Crystal & Symmetry & Case & Method & Work function [eV] \\
\hline
Mo8Ti(010) slab & No. 12 & 8.8 Å thick film & HSE06 & 4.55 \\
C3Cr2Ti2(110) slab & No. 12 & 11.3 Å thick film & LDA & 3.30 \\
CaPtSi(010) slab & No. 14 & 11.5 Å thick film & MS1 & 3.41 \\
Al2Cu4Ni(11-20) slab & No. 160 & 5.3 Å thick film & LDA & 4.20 \\
WRu3CoSi5 & P4mm & (110) surface, 4.1 Å film & SG4 & 4.78 \\
Ti2W(110) slab & No. 139 & 9.0 Å thick film & r2SCAN+SOC & 4.62 \\
BaSb2Zn2(100) slab & No. 129 & 10.1 Å thick film & PBEsol & 3.69 \\
Al6CuNiPt2(11-20) slab & No. 156 & 6.2 Å thick film & LDA & 4.71 \\